DFT results

With TASK, we obtain for N substituting for O close to the interface between amorphous Al₂O₃ and bixbyite In₂O₃(001) (2.5 Å from interface 1, on the bixbyite In₂O₃ side) (remark: one site in one model; includes a wider rearrangement of the stack; an unsure charge correction; the same calculation in HSE06 missed its lab check) a transition level above valence band of bixbyite In2O3 (+5/+4) of 0.38 eV and a transition level above valence band of bixbyite In2O3 (+4/0) of 0.85 eV.

Calculations on ruthenium substituting for titanium in rutile TiO₂ [P4₂/mnm, tetragonal] (charge +1, spin 3/2, about D2h symmetry, nucleus: O with 1 Ru at 1.96 Å and 2 Ti at 1.99 Å, 1.96 Å from the atom with the most spin, mean of 2 alike) with r2SCAN on HSE06 geometries (remark: in a test radical the isotropic part was over 25% off the all-electron value) yield an isotropic ¹⁷O hyperfine coupling a of -2.80 MHz and an axial ¹⁷O hyperfine coupling b (A∥ = a + 2b) of 2.59 MHz.

Calculations on one CO molecule in As₂Se₃ glass (at the saddle point of the hop through one cell's limiting aperture, centered 2.17 Å from the closest atom of the undeformed glass, nearest contact C–Se 3.07 Å) with r2SCAN+rVV10 (remark: a learned potential made the glass) yield a Bader charge of the molecule of -0.08 e, a bond length in the molecule of 1.140 Å, a largest displacement of an atom of the glass of 2.27 Å and a strain energy of the glass of 0.54 eV.

Calculations on bond scission in CH₃OH* to give CH₃* and OH* on Rh(211) with a pre-existing CH₂CHCH₂ adlayer of density 2.8 nm⁻² (surface cell area 1.07 nm²) with rev-vdW-DF2 yield a C-O distance in the transition state (breaking bond) of 2.04 Å, a magnitude of the transition state's imaginary frequency (rigid slab) of 570 cm-1, a net Bader charge on the adsorbate in the transition state of -0.23 e and a zero-point correction to the forward barrier of -0.13 eV.

Calculations on silicon atoms randomly occupying aluminum lattice sites in Al-Sc compound Al₃Sc [Pm3̄m, cubic] (Al-site fraction 16%, overall site fraction 12.0/100) with PBEsol yield a shortest distance from Si to the nearest Si of 2.74 Å, a shortest distance from Si to the nearest Sc of 2.70 Å, a shortest distance from Si to the nearest Al of 2.77 Å, a shortest distance from Sc to the nearest Sc of 3.72 Å, a shortest distance from Sc to the nearest Al of 2.79 Å and a shortest distance from Al to the nearest Al of 2.78 Å.

Calculations on the reaction C2H5* + H* → C2H6(g) (recombinative desorption) at the two atoms of one dimer (Ga-C2H5 and P-H) on mixed-dimer GaP(001)-(2×4) surface, otherwise clean (2.36 nm² supercell) with r2SCAN+rVV10 (remark: its k-points omit Γ, so the gap may be too wide; the surface rearranged as it relaxed) yield a lowest unoccupied level of the slab (after the step, with any gaseous product gone, relative to vacuum) of -3.42 eV.

With transition-state theory on PBEsol with r2SCAN+rVV10's prefactor, we obtain for an isolated Ge adatom on Ir(100) (remark: the same calculation in r2SCAN+rVV10 missed its lab check on barriers; the prefactor is assumed, and may be tenfold off) a rate per path of exchange with a surface atom (25 °C) of 2.7e-15 s⁻¹, a rate per path of exchange with a surface atom (100 °C) of 7.8e-10 s⁻¹, a rate per path of exchange with a surface atom (250 °C) of 0.0013 s⁻¹ and a rate per path of exchange with a surface atom (400 °C) of 3.7 s⁻¹.

Calculations on oxygen vacancy near the a-La₂O₃/a-SiO₂ interface (0.3 Å from interface 1 in a-SiO₂, coordinated by 2 La and 1 Si) with TASK (remark: one site in one model; a metastable level in HSE06; the same calculation in HSE06 missed its lab check) yield a transition level above valence band of amorphous La2O3 (+1/0) of 1.84 eV.